Simulation summary

ωB97M(2) with measured sublimation enthalpies gives the reaction Mo(N(CH3)2)4(g) + 17/6 AlH3(N(CH3)3)(g) → Mo(s) + 17/6 AlH2(N(CH3)2)(g) + 17/6 N(CH3)3(g) + HN(CH3)2(g) + 3/4 H2(g) + 1/12 N2(g) + 1/3 CH4(g) (remark: the same calculation in ωB97M-V missed its lab check) a ΔH(298 K) of reaction of -0.78 eV.
PBEsol ΔSCF on r2SCAN geometries predicts that the B–Ge complex (B_{C}–Ge_{C}) in cubic diamond (C) (charge +1, atom: C with 1 B at 1.53 Å and 3 C at 1.53 to 1.60 Å, 1.5 Å from the defect) (remark: such values missed their lab check; one k-point can split like atoms by about 0.3 eV; less sure, as charge may have moved towards the hole) has a C 1s core-level shift (CLS) referenced to the ideal bulk crystal of 0.33 eV.
RPBE gives a single Ga atom adsorbed on Pt(100) (remark: the same calculation in r2SCAN+rVV10 missed its lab check on barriers) an Ed (hopping, easiest direction) of 0.810 eV and a surface exchange barrier of 0.476 eV.
PBEsol on HSE06 geometries gives the N–Nb complex (N_{O}–Nb_{Hf}) in monoclinic HfO2 (charge -1, spin 1/2, on the O site with 4 Hf at a mean 2.20 Å, about C1 symmetry, nucleus: Hf with 6 O at 2.06 to 2.25 Å and 1 N at 2.12 Å, 3.34 Å from the atom with the most spin, mean of 2 alike) (remark: hardly checked against measurements for such a metal; the isotropic part lacks core polarization) a Hf-177 isotropic HFCC of 19.4 MHz and an axial part (A∥ − A_iso)/2 of the ¹⁷⁷Hf hyperfine tensor of -0.51 MHz.
HSE predicts that Cd on In's site next to Cd on In's site in zinc-blende InP (space group F-43m) (charge -1, spin 1/2, about C2v symmetry) (remark: probably depends on the cell's size) has a total spin-up minus spin-down population of the Cd atoms of 0.06 electrons, a total spin-up minus spin-down population of the In atoms of 0.01 electrons and a total spin-up minus spin-down population of the P atoms of 0.93 electrons.
HSEsol predicts that Be on Ga's site next to interstitial Li in beta-Ga2O3 (space group C2/m) (in its lowest form at each charge) (remark: not checked against measurements) has a relaxation volume for q = +1, EF at the VBM of 1.8 Å³ and a defect relaxation volume in charge state +1 at EF = E_CBM of 8.9 Å³.
RPBE on r2SCAN geometries predicts that a Mg-on-Ni substitution (Mg_{Ni}) in Ni2Si (nickel silicide) (space group Pnma) (most stable of the symmetry-inequivalent sites, chemical-potential limits from the pure elements or the onset of spontaneous vacancies, other compounds neglected) (remark: not checked against measurements) has a solution energy of Mg under Ni-rich conditions, relative to bulk Mg of 1.12 eV and a solution energy of Mg under Si-rich conditions, relative to bulk Mg of 0.35 eV.
HSE predicts that Al on In's site next to Zn on In's site in bixbyite In2O3 (space group Ia-3) (charge 0, spin 1/2, on the In site with 6 O at a mean 2.18 Å and the In site with 6 O at a mean 2.19 Å, about C1 symmetry, nucleus: O with 1 Al at 1.91 Å and 2 In at 2.21 to 2.23 Å, 2.61 Å from the atom with the most spin) (remark: a lower, rearranged state exists) has an isotropic part of the ¹⁷O hyperfine tensor of -18.2 MHz, an anisotropic ¹⁷O hyperfine coupling constant b (A∥ = a + 2b) of -18.0 MHz, a ¹⁷O quadrupolar coupling constant CQ of -2.68 MHz, a η_EFG of 0.41, an integrated spin magnetization in the atom's Voronoi volume of 0.107 electrons and an integrated s spin density inside the atomic PAW sphere of 0.003 electrons.
r²SCAN predicts that hcp Ru (11-23)[1-100] symmetric tilt grain boundary containing Cl (areal solute density 1/0.83 nm⁻²) (remark: not checked against measurements; the host has moments that may be an artifact) has a solute energy at the most stable free-surface site on either side of the fracture, relative to substitutional solution in bulk Ru (negative = segregates) of -6.67 eV.
HSE06 on r2SCAN+rVV10 geometries predicts that an unsupported (001) nanosheet comprising 2 cationic layers of m-ZrO2 (P21/c) (2 H2O(ads) per side per cell, cell area 27 Å²) (remark: the same calculation in r2SCAN+rVV10 missed its lab check; the bare film is only metastable) has an E_ads per H2O on the clean slab (negative if exothermic) of -1.402 eV.
r2SCAN with a full core hole gives the mean spectrum of 8 random O atoms in amorphous phase of In-Ga-Zn-O with 2:1:3 cation stoichiometry (pristine structure from quench run 4, 1 eV line broadening, absolute energy scale set by the measured peak of ZnO) (remark: such values missed their lab check; a learned potential made the glass) a leading-edge position of the O K-edge XAS at σ_abs = 0.25 Mb of 531.64 eV, an E_centroid (O K-edge XAS, 528–548 eV) of 538.35 eV, an energy of the 1st of 2 peaks in the oxygen K-edge X-ray absorption spectrum of 533.2 eV and an energy position of oxygen K-edge XANES peak 2 of 2 of 537.4 eV.
RPBE predicts that a single W atom adsorbed on Ta(100) (remark: the same calculation in r2SCAN+rVV10 missed its lab check on metal adatoms) has an E_ads (vs. isolated atom, negative = bound) of -6.867 eV.
r2SCAN+rVV10 gives a free-standing (0001) film of hexagonal La2O3, space group P-3m1, 4 cation layers thick (indices based on a 3.9 × 3.9 × 6.1 Å unit cell, 2×2 supercell, coverage of 3 HF per 53 Å² on each side) (remark: not checked against measurements; the film left that phase as it relaxed, and what it became depends on the search; the phase may yet survive in DFT) a mean nearest-neighbor cation–anion distance in cation layer 1 from the surface (two-face average) of 2.473 angstrom and a mean nearest-neighbor cation–anion distance in cation layer 2 from the surface (two-face average) of 2.434 angstrom.
r²SCAN gives interstitial Ta in BN (space group F-43m) (in the lowest form on its migration path) (remark: not checked against measurements) a minimum eigenvalue of the elastic dipole tensor P(q = +2), electron chemical potential at the VBM (positive for a defect that expands the host) of 44.0 eV, a second-largest principal value of the elastic dipole tensor Pij at q = +2 with the Fermi level at the valence band edge (positive sign for expansion) of 59.3 eV and a largest elastic dipole eigenvalue at charge +2, Fermi energy at the valence-band maximum (positive if the lattice expands) of 87.1 eV.
rev-vdW-DF2 gives the band of the Si-O stretch of OH bonded to Si (mixed with the bend of OH bonded to Si; motion of the slab's own bonds; one mode per cell) at the reacting site before the step Hf-O-H* + Hf(NMe2)4 → Hf-O-Hf(NMe2)3* + HNMe2 (earlier: HfCl4 binds at O-H and loses Cl as HCl, then H2O replaces the grafted group's Cl with OH, releasing HCl (three times)) on α-cristobalite SiO2(101) with 4.9 single silanols per nm² (1.6 nm² cell) (remark: not checked against measurements) an IR intensity per cell with the field normal to the surface of 55 km/mol.
HSE06//r2SCAN+rVV10 predicts that the reaction Cl(g) → Cl(surface) on Cl-covered In0.5Ga0.5As(110) at a coverage of 4.1 Cl atoms/nm², starting from the clean surface (1.46 nm² supercell) (remark: r2SCAN+rVV10 missed its lab check on metals; a rebuilt layer, which a real surface needn't reach; the alloy is an ordered stand-in) has an average reaction energy from zero to this coverage of -2.98 eV.
HISS gives an interstitial H atom (H_{i}) in 2H-WS2 (space group P6_3/mmc) (μ_tot(q = 0) = 1 μB, μ_tot(q = -1) = 0 μB) an offset ΔQ of the potential energy curve minima for charge states 0 and -1 of 1.56 amu^½ Å and a largest atom displacement on changing charge state, 0/-1 of 0.21 angstrom.
r2SCAN+rVV10 predicts that a neutral P atom on C's site in H-covered diamond(111) (cell area 0.88 nm²) (remark: a carrier lies partly on the slab's underside; a state is metallic, and so sensitive to the k-mesh) has a change in the cell's outward dipole (with P in the second atomic layer, from the slab with P in the eighth atomic layer) of -0.41 e Å, a change in the cell's outward dipole (with P in the third atomic layer, from the slab with P in the eighth atomic layer) of -0.21 e Å and a change in the cell's outward dipole (with P in the fourth atomic layer, from the slab with P in the eighth atomic layer) of -0.18 e Å.
transition-state theory on r2SCAN+rVV10 predicts that one Xe atom in H12Si108 model of a-Si:H with 10% H (at one cell's bottleneck, in a ring of 12 Si atoms, centred 2.44 Å from the nearest atom of the undisturbed glass, closest contact Xe to Si 2.78 Å) (remark: not checked against measurements; a learned potential made the glass; one of the path's saddles is unconfirmed, so the barrier may be too low; a lower path may be missing; uncertain by an order of magnitude or more; a real film may be far more permeable) has a decimal logarithm of the permeability P (mol m⁻¹ s⁻¹ Pa⁻¹) of that simulation cell in the dilute-gas limit at 25 °C of -123.0, a decimal logarithm of the permeability P (mol m⁻¹ s⁻¹ Pa⁻¹) of that simulation cell in the dilute-gas limit at 200 °C of -82.9 and a decimal logarithm of the permeability P (mol m⁻¹ s⁻¹ Pa⁻¹) of that simulation cell in the dilute-gas limit at 400 °C of -62.6.
PW6B95-D3(BJ)//ωB97X-D3(BJ) predicts that the gas-phase ligand exchange RhCl3 + SiH(CH3)3 → RhHCl2 + SiCl(CH3)3 (remark: not checked against measurements; a ground state's spin is unsure) has an activation enthalpy at 298 K relative to the separated reactants on the singlet surface of -126.9 kJ mol⁻¹.
HSE predicts that P42/nmc tetragonal HfO2, Ho on 6.25% of cation sites, compensating O vacancies on 1.56% of O sites (relaxed lattice parameters and positions (zero stress), one Hf30Ho2O63 SQS, no configurational averaging) (remark: not checked against measurements; the tetragonal cell is distorted, and is tetragonal only on average) has a mean electronic dielectric constant of 4.39.
r2SCAN with semicore states gives the 102 O atoms in amorphous phase of In-Ga-Zn-O with 2:3:1 cation stoichiometry (non-defective cell, melt-quench realization 6) (remark: such values missed their lab check; a learned potential made the glass) a mean abs(C_Q) of O-17 over all sites of 4.10 MHz, a site-averaged magnitude of the ¹⁷O NMR quadrupolar coupling C_Q (68 sites with 3 metal atoms in the first coordination shell) of 4.88 MHz and a site-averaged magnitude of the ¹⁷O NMR quadrupolar coupling C_Q (33 sites with 4 metal atoms in the first coordination shell) of 2.44 MHz.
DD-PBE0 on HSE06 geometries predicts that a W-on-Hf substitution (W_{Hf}) in HfZrO4 (hafnium zirconium oxide) (space group Pc) (polar orthorhombic phase, Hf and Zr in alternate (001) planes, charge 0, spin 1, about C1 symmetry, nucleus: W with 7 O at 2.03 to 2.26 Å, part of the defect and with the most spin) has an integrated spin magnetization in the atom's Voronoi volume of 1.503 electrons.
TASK predicts that interstitial O near the interface of amorphous HfO2 on amorphous In3GaZn2O8 (5.1 Å into the amorphous HfO2 from interface 1, bonded to 3 Hf + 1 O at charge +2, bonded to 3 Hf at charge -2) (remark: one site in one model; the glass itself may hold the carrier; includes a wider rearrangement of the stack; the defect moves or rebonds away from this site; the same calculation in HSE06 missed its lab check) has a (0/-2) charge transition level above the VBM of amorphous In3GaZn2O8 of 0.24 eV.
detailed balance with unit sticking on rev-vdW-DF2 predicts that AlH2(Me-amd) adsorbed on the Co(0001) surface (Me-amd: N,N'-dimethylacetamidinate) (remark: this method missed its lab check on binding energies) has a lg(k_des/s⁻¹) at T = 200 °C of -4.6, a lg(k_des/s⁻¹) at T = 300 °C of -0.4 and a lg(k_des/s⁻¹) at T = 400 °C of 2.5.
LC-ωPBE-D3(BJ)/SMD//B3LYP-D4 with no outer waters gives the aqueous conversion of [Zn(NH2OH)3(H2O)3]²⁺ (octahedral, singlet, ligand bound by 1 O on N and 2 amine N, protonated at O on N ×2 and amine N) to [Zn(NH2OH)3(H2O)2]²⁺ (trigonal bipyramidal, singlet, ligand bound by 3 amine N, protonated at O on N ×3) (balanced by liquid water; ligand, in any protonation state: hydroxylamine) (remark: not checked against measurements) a standard-state Gibbs free energy change (25 °C) of 1.0 kJ mol⁻¹.
r2SCAN+rVV10 predicts that the reaction Zn-O + CH3OH → Zn-OCH3 + H-O of one molecule with one Zn-O bond in glassy InGaZnO4 (at one 1.97 Å bond picked for a low transition state, with the attacked Zn bonded to 4 O, and the leaving O to 2 Zn and 2 In at angles of 84°, 113° and 166° to the bond, in the product) (remark: a learned potential made the glass; other bonds change too) has a Bader charge on Zn at the site of attack of 1.31 e, a Bader charge on the leaving O atom of -1.32 e, a QTAIM charge of the molecule's O atom of -1.23 e and a Bader charge on the transferred H atom of 0.65 e.
GGA-PBEsol gives NbN (niobium nitride) (space group Fm-3m) (uniaxial tension along [100] superimposed on a constant hydrostatic pressure of 8 GPa, other stress components relaxed, stress and strain relative to the hydrostatic state) (remark: not checked against measurements; in r2SCAN the structure is unstable, or nearly so, even before it's strained; earlier instabilities weren't tested) an ideal tensile strength (first maximum of the true stress) of 37.7 GPa and an engineering strain at the peak of the tensile stress–strain curve of 12.5 %.
PBEsol ΔSCF on r2SCAN+rVV10 geometries predicts that an O atom (in C4H10O2Sb; bonded to C and Sb; one of 2 alike) of the adsorbed product of the step Si-H* + Sb(OEt)3 → Si-Sb(OEt)2* + EtOH on H-terminated Si(100)-(2×1) (one H per dimer atom) (coverage = 0.85/nm2) (remark: not checked against measurements; the product may have lower forms; less sure, as electrons probably drifted into a level that the hole pulls down) has a core-level O 1s binding-energy shift (relative to O bonded to C and Sb in gaseous Sb(OEt)3) of -1.31 eV.
HISS gives an Os-on-Sn substitution (Os_{Sn}) in rutile SnO2 (μ_tot(q = +3) = 1 μB, μ_tot(q = +2) = 0 μB) an offset ΔQ of the potential energy curve minima for charge states +3 and +2 of 2.20 amu^½ Å and a largest atom displacement on changing charge state, +3/+2 of 0.09 angstrom.
r²SCAN predicts that vacancy-mediated Sc diffusion in RuSi (ruthenium silicide) (space group Pm-3m) (Ru-site substitutional–vacancy pair, vacancy also on the Ru site) (remark: not checked against measurements; an upper bound; activation energies built on it missed their lab check) has a barrier to long-range 3D migration of 3.54 eV and a peak energy of the highest impurity–vacancy exchange step, measured from the most strongly bound impurity–vacancy pair of 2.37 eV.
LAK on r2SCAN geometries gives an In atom (bonded to 6 O; 3.91 Å from the defect) at an O vacancy holding two H (charge 0; as two H on metals; the missing O was bonded to 2 Ga and 1 Zn; nearest metals Ga at 1.8 Å, Ga at 2.4 Å, Zn at 2.6 Å, Ga at 3.0 Å and Ga at 3.6 Å) in amorphous In-Ga-Zn oxide (In:Ga:Zn = 1:4:1) (remark: such values missed their lab check, which had only other elements; a learned potential made the glass; includes a lasting rearrangement of the glass) a ¹¹⁵In nuclear quadrupole coupling constant (C_Q) of 218 MHz.